- 3C-silicon carbide, iron substituting for silicon, N↑ − N↓ equivalent to 3 μB at q = +1 and 4 μB at q = 0: HISS (remark: such values missed their lab check) classical (Franck-Condon) emission energy for radiative electron capture at charge +1 1.79 eV, vertical optical transition energy for electron ionization at q = 0 2.43 eV, E<sub>em</sub> for hole capture at q = 0 (vertical, if radiative) 0.32 eV, vertical photoionization energy for hole emission from charge state +1 0.96 eV
- bare GaAs (110) substrate, Si atom (in Cl3Si; bonded to 3 Cl, and to As of the surface) of the adsorbed product of the step Si2Cl6 → SiCl3* + SiCl3* (SiCl3 = trichlorosilyl), θ = 0.74 nm⁻²: r2SCAN+rVV10 (remark: the product may have lower forms) shortest Si–Cl bond 2.03 Å, longest Si-Cl bond distance 2.07 Å, Si–As bond length to the surface 2.33 Å, Δz above the uppermost heavy atom of the adsorbate-free surface 1.6 Å
- ordered Ga<sub>0.25</sub>Al<sub>0.75</sub>P [P-43m, no. 215], boron substituting for phosphorus, ordered alloy: DFT-r2SCAN minimum B–Ga interatomic distance in charge state +1 2.27 Å, off-center displacement of B (charge state +1) 0.05 Å, minimum B–Ga interatomic distance in charge state 0 2.13 Å, off-center displacement of B (charge state 0) 0.07 Å, minimum B–Ga interatomic distance in charge state -1 2.08 Å, off-center displacement of B (charge state -1) 0.08 Å
- amorphous In-Ga-Zn oxide (In:Ga:Zn = 10:1:1), O atom (bonded to 3 In and 1 Zn; 2.93 Å from the defect) at an O vacancy (charge 0; the missing O was bonded to 4 In; nearest metals In at 1.4 Å, In at 2.1 Å, In at 2.2 Å, In at 2.5 Å and In at 3.8 Å): LAK on r2SCAN geometries (remark: such values missed their lab check; a learned potential made the glass; it may ionize in a larger cell) nuclear quadrupole coupling constant C_Q of ¹⁷O 2.04 MHz
- GaN(1-100)–SiO<sub>2</sub> interface structure, Ga atom (bonded to 2 O at 1.78 to 2.12 Å and 2 N at 1.93 to 1.94 Å; 2.1 Å from the defect's centre; 0.6 Å into the GaN from the interface) at an N vacancy (charge +1; 0.6 Å into the GaN from the interface) in a stack: PBEsol ΔSCF on HSE06 geometries (remark: atoms' shifts narrowly missed their lab check; one small model of the interface; atoms move off their sites) Ga 2p binding energy shift with respect to the same atom without the defect 0.95 eV, contribution of initial-state effects to the gallium 2p XPS shift compared with the same atom without the defect 0.92 eV, final-state relaxation contribution to the Ga 2p BE shift vs. the same atom with no defect 0.03 eV
- the aqueous cleavage of the Si-Si bond of SiH(OH)2-SiH3 (a cluster model of silicon) by F⁻ with NH4⁺, 3 further explicit waters, etchant at 1 mol/L, its parts already together, associative path: ωB97M-V/SMD//B3LYP-D4 (remark: this method missed its lab check) electronic energy of the pre-reaction complex with respect to the separated reactants -53.5 kJ/mol, electronic energy of the first transition state (Si-F bond formation) relative to the separated reactants -32.7 kJ/mol, electronic energy of formation of the first intermediate (adduct) from the isolated reactants -46.3 kJ/mol, E<sub>elec</sub> of the Si–Si cleavage transition state TS2 relative to the sum of the isolated reactant energies -15.9 kJ/mol, ΔE<sub>elec</sub> of INT2 (bond broken, new group on the center) vs. separated reactants -33.3 kJ/mol, E<sub>elec</sub>(TS3, H transfer) − ΣE_elec(isolated reactants) -24.0 kJ/mol
- amorphous SiO<sub>2</sub> with a surface OH density of 4.1 nm⁻², reaction O-H* + O-B(NMe2)2* → (O)2B(NMe2)* + HNMe2 (later ligand exchange; following O-H* + B(NMe2)3 → O-B(NMe2)2* + HNMe2; the grafted B is bonded to one O of the surface), slab area 1.45 nm² per cell: rev-vdW-DF2//r2SCAN+rVV10 (remark: not checked against measurements; one patch of a glass that a learned potential made) reaction energy to the separated products 0.28 eV, best-site reaction energy to the separated products 0.23 eV, reaction energy to the bound products, pre-desorption -0.25 eV, desorption energy E<sub>des</sub> of the gaseous product 0.53 eV
- amorphous In-Zn mixed oxide with a molar In-to-Zn ratio of 1:2, Zn atom (bonded to 4 O; 3.69 Å from the defect) at interstitial H (charge -1; as a hydroxyl; nearest metals Zn at 2.2 Å, Zn at 2.5 Å, Zn at 2.6 Å, In at 2.8 Å and In at 2.9 Å): DFT-r2SCAN (remark: not checked against measurements; a learned potential made the glass; it may ionize in a larger cell; metals trap two of the electrons, and in HSE06 such forms are almost never as stable as charge +1; without the cell's charged background, about 0.2 eV higher per unit of positive charge; with the core hole its sign may differ) initial-state contribution to the Zn 1s binding energy shift from the average over Zn atoms in the defect-free film 0.00 eV, Zn 1s binding energy shift in the initial-state approximation, relative to the same atom without the defect -0.27 eV
- amorphous multicomponent oxide with In, Ga and Zn cations in a mole ratio of 3:2:1, O atom (bonded to 3 Ga at 1.87 to 1.93 Å), pristine, quenched model 6: DFT-r2SCAN (remark: such values missed their lab check; a learned potential made the glass) nuclear quadrupole coupling constant C_Q of ¹⁷O 5.62 MHz, EFG tensor asymmetry 0.39
- uncoated NiAl(110) substrate, ordered monolayer of the thiol C11H22S (R-SH → RS* + ½ H2, R = undec-10-enyl), 1-molecule cell, 4.33 molecules/nm²: optB88-vdW on rev-vdW-DF2 geometries (remark: not checked against measurements) monolayer formation energy per molecule from the uncoated substrate and the vapor (negative values favorable) -2.27 eV
- missing Si atom near the SiO<sub>2</sub>/4H-SiC(1-100) interface, interface 2, 2.1 Å deep in SiC (4H polytype), site with C coordination number 4: HISS (remark: one site in one model; the defect moves or rebonds away from this site; includes a wider rearrangement of the stack; the same calculation in HSE06 missed its lab check) (+2/+1) charge transition level above the VBM of 4H-SiC 1.35 eV, (+1/0) charge transition level above the VBM of 4H-SiC 2.95 eV, (0/-2) charge transition level above the VBM of 4H-SiC 3.23 eV
- ScF<sub>3</sub>(100) surface at a six-coordinate site, ligand transfer F* + Al(CH3)3 → CH3* + AlF(CH3)2, which hands CH3 to a top Sc atom (originally bonded to 6 F), 1.62 nm^2 surface supercell: transition-state theory on HSE06-D3(BJ)//r2SCAN+rVV10 (remark: r2SCAN+rVV10 missed its lab check on barriers; a higher saddle may lie on the way; a lower path may exist; the products lie above the transition state) lg(k/s⁻¹) at 150 °C, reactant already adsorbed 4.9, lg(k/s⁻¹) at 250 °C, reactant already adsorbed 6.2, lg(k/s⁻¹) at 350 °C, reactant already adsorbed 7.1
- As on Ga's site with added H near the interface of Al2O3 on As-terminated In0.5Ga0.5As(001), 2.3 Å deep in In<sub>0.5</sub>Ga<sub>0.5</sub>As, interface 1, top As-terminated In<sub>0.5</sub>Ga<sub>0.5</sub>As(001)/Al<sub>2</sub>O<sub>3</sub> interface: HISS (remark: one site in one model; shallow levels aren't counted) q (E<sub>VBM</sub> ≤ E<sub>F</sub> ≤ E<sub>CBM</sub>, In<sub>0.5</sub>Ga<sub>0.5</sub>As) 1 e
- sapphire (alumina), magnesium–yttrium defect pair (Mg<sub>Al</sub>–Y<sub>Al</sub>), charge 0, spin 1/2, about C1 symmetry, nucleus: Mg with 6 O at 1.90 to 2.30 Å, part of the defect, 2.3 Å from the atom with the most spin: DD-PBE0 on HSE06 geometries ²⁵Mg quadrupolar coupling constant C<sub>Q</sub> 8.82 MHz, spin density integrated over the atom's Voronoi cell -0.003 electrons
- product complex of the vapor-phase ligand redistribution SiH<sub>3</sub>N(CH<sub>3</sub>)<sub>2</sub> + BBr<sub>3</sub> → SiH<sub>2</sub>BrN(CH<sub>3</sub>)<sub>2</sub> + BHBr<sub>2</sub>, singlet state: r2SCAN-D4//ωB97X-D3(BJ) (remark: not checked against measurements) H(298 K) − ΣH(free reactants, 298 K) -139.6 kJ/mol
- amorphous Ga-Zn mixed oxide with a molar Ga-to-Zn ratio of 1:5, Zn atom (bonded to 4 O at 1.92 to 2.08 Å), pristine, quenched model 7: HSE06 on r2SCAN geometries (remark: such values missed their lab check; a learned potential made the glass) electric quadrupole interaction constant C_Q(⁶⁷Zn) -23.1 MHz
- bare (001) surface of monoclinic HfO<sub>2</sub>, C atom (bonded to 2 H, C and Ga; one of 2 alike) of intact adsorbed GaEt3, θ = 0.95 nm⁻²: r2SCAN+rVV10 (remark: the surface is metastable, as it has a lower form) shortest C–H bond 1.09 Å, longest C-H bond distance 1.10 Å, C-C bond distance 1.53 Å, d(C–Ga) 1.98 Å, Δz above the uppermost heavy atom of the adsorbate-free surface 2.3 Å
- Al<sub>2</sub>O<sub>3</sub> on InGaZnO<sub>4</sub> (both amorphous), Ga atom (bonded to 5 O at 1.91 to 2.01 Å; 3.7 Å from the defect's centre; 0.6 Å into the amorphous InGaZnO4 from the interface) at a Ga vacancy with added 2 H (charge -1; 2.3 Å into the amorphous InGaZnO4 from the interface) in a stack: r2SCAN ΔSCF on HSE06 geometries (remark: atoms' shifts narrowly missed their lab check; one small model of the interface; includes a wider rearrangement of the stack; an unsure alignment; the passivant doesn't stay bonded at the defect) Ga 2p binding energy shift with respect to the same atom without the defect -0.85 eV
- protonolysis reaction ScCl<sub>3</sub>(g) + CH<sub>3</sub>OH(g) → Sc(CH<sub>3</sub>O)Cl<sub>2</sub>(g) + HCl(g): collision-limit rate theory on ωB97M-V//ωB97X-D3(BJ) (remark: this method missed its lab check on rates; no saddle was found, and the real rate may be far lower; the pair may be trapped as a complex) log₁₀ of the upper-bound fraction of reactive collisions at 100 °C (infinite-pressure limit) -1.5, log₁₀ of the upper-bound fraction of reactive collisions at 200 °C (infinite-pressure limit) -1.3, log₁₀ of the upper-bound fraction of reactive collisions at 300 °C (infinite-pressure limit) -1.1, log₁₀ of the upper-bound fraction of reactive collisions at 400 °C (infinite-pressure limit) -1.0
- SiH<sub>2</sub>Cl<sub>2</sub>(ads) → SiHCl<sub>2</sub>(ads) + H(ads) on Si-terminated tetragonal WSi<sub>2</sub>(112), CO-precovered at 9.6 nm⁻², cell cross-section 1.24 nm^2: r2SCAN+rVV10//rev-vdW-DF2 (remark: the same calculation in rev-vdW-DF2 missed its lab check on clean surfaces' barriers; the layer has a lower arrangement that the search missed; the surface itself rearranges; counts from the reactant's rearranged layer; the top may be too high, as its layer is in a higher form than the reactant's; the search may have missed a lower arrangement of the layer; may include a further rebuilding of the surface; the layer is metastable; only an estimate, as no saddle converged) transition-state energy relative to the gas-phase reactant 1.38 eV
- (2×1) Ge(100) with Br on every dimer atom, one each, etch step (*Ge)2(*GeBr)GeBr + Br(g) → Ge-Br-Ge, with the radical bridging the two atoms whose bond has parted (Br• breaking the Ge-Ge dimer bond), 1.28 nm^2 surface supercell: HSE06-D3(BJ)//r2SCAN+rVV10 with a ωB97M-V cluster correction (remark: r2SCAN+rVV10 missed its lab check on barriers; a barrierless path may exist; semilocal DFT tends to lower or remove radicals' barriers; the saddle may be that of another motion; without the halogen atom's spin-orbit coupling) transition state energy with respect to the separated reactants -0.03 eV
- sulfur diffusion from below toward the Nb(110) surface, 1.6 S atoms/nm², from the lowest-energy site at a depth of 2.15–4.3 Å to the lowest-energy site within 2.15 Å below the surface: BEEF-vdW + harmonic transition-state theory on rescaled rev-vdW-DF2 geometries and vibrations (remark: not checked against measurements) log₁₀(k/s⁻¹) at 200 °C -4.0, log₁₀(k/s⁻¹) at 300 °C -1.0, log₁₀(k/s⁻¹) at 400 °C 1.1
- Si nitride Si-N bond cleavage by HF<sub>2</sub>⁻ (Si(NH<sub>2</sub>)<sub>2</sub>(OH)-NHSiH<sub>3</sub> cluster, aqueous phase), +1 explicit H2O, [etchant] = 1 M, associative route: B3LYP-D4/C-PCM (remark: this method missed its lab check; probably overstates the barrier, as another protonated group would leave first; with so few waters the barrier may be far off; ωB97M-V's Si-N barriers are far below those from measured etch rates) free energy rise between the two structures that determine the ωB97M-V barrier (25 °C) 63.3 kJ/mol
- gas-phase reaction Mo(MeCp)(CO)(NO) + C6H5OH → MoH(OC6H5)(MeCp)(CO)(NO), second reactant: a molecular model of a phenolic hydroxyl; surface modeled: an oxidised carbon mask, or a resist: PBE0-D3(BJ)//ωB97X-D3(BJ) (remark: not checked against measurements; the path may end in a higher isomer of the product) enthalpy of reaction at 298 K -104.4 kJ/mol